r2SCAN+rVV10 run on SnWO3 (space group P1) finished: calculated band-gap energy = 0.1 eV
r2SCAN run on Au2RaS2 (space group I4_1/amd, No. 141) finished: calculated band-gap energy = 2.1 eV